DFT results

Formula, Case, Functional, Remark, Ionisation energy [eV]
CdBi2Se4, sheet, PBE+SOC, -, 5.7
PbS (lead(II) sulfide), 2D sheet, HSE06@PBE, -, 4.9
InTe, "sheet, on the lattice of InSe", LAK, -, 5.2
WSeTe, "2D sheet, +4.5% biaxial strain in its plane", DFT-PBE, doubtful, 4.6
HfZrN₂Cl₂, 2D sheet, revTPSS, doubtful, 6.7
GeBiSbSe₄, 2D sheet, DFT (r2SCAN), doubtful, 5.9
HfZrS4, "sheet, +3% uniaxial strain in its plane, at right angles to a shortest lattice vector, other dimensions held", DFT-PBE, -, 6.5
ScSbSeTe₂, "2D sheet, +0.5% uniaxial strain along a shortest lattice vector", hybrid DFT (HSE06), "doubtful: the k-points may have missed a band edge, or a crossing of bands", 6.3
WMoS₃Te, 2D sheet, DFT-PBEsol, doubtful, 5.9
As (arsenic), 2D sheet, DFT (LDA), doubtful: it relaxed to a cell whose proportions differ from the given one's by over 8%, 3.8
ordered WS₁.₅Se₀.₅, 2D sheet, DFT (LDA), doubtful, 6.0
SnS₂ (tin disulfide), "2D sheet, +1% biaxial strain in its plane", DFT-PBEsol, -, 6.8
GeBi₂Te₄, 2D sheet, hybrid DFT (HSE06), -, 5.6
GaP (gallium phosphide), 2D sheet, RPBE, -, 5.2
As₂Te₃ (arsenic tritelluride), 2D sheet, DFT (LDA), -, 4.9
MoSeTe, 2D sheet, DFT (LDA), doubtful, 5.8